Simulation summary

- a-InGaZnO4, O atom (bonded to 1 In and 3 Zn; 2.53 Å from the defect) at an O vacancy holding one H (charge -1; as H on metal; the missing O was bonded to 2 In, 1 Ga and 1 Zn; nearest metals In at 2.1 Å, Ga at 2.1 Å, Zn at 2.2 Å, In at 2.3 Å and Zn at 3.3 Å): LAK on r²SCAN geometries (remark: such values missed their lab check; a learned potential made the glass; it may ionize in a larger cell; metals trap two of the electrons, and in HSE06 such forms are almost never as stable as charge +1) ¹⁷O C_Q -1.87 MHz